DFT results

| Compound | Space group | Theory | Result |
|---|---|---|---|
| MgPdZn2 | Pmmn, orthorhombic | DFT (r2SCAN) | enthalpy of formation -0.4 eV atom⁻¹ |
| KNaO | P4/nmm, tetragonal | DFT (r2SCAN) | electron band mass 0.39 mₑ |
| Pd5AuIn4 | P4/mmm | DFT (r2SCAN) | minimum palladium–indium bond distance d_min 2.75 Å; minimum palladium–gold bond distance d_min 2.82 Å |
| PuTcF7 | P2_1, monoclinic | DFT (r2SCAN) | net magnetic moment μ 0.2 μB per atom |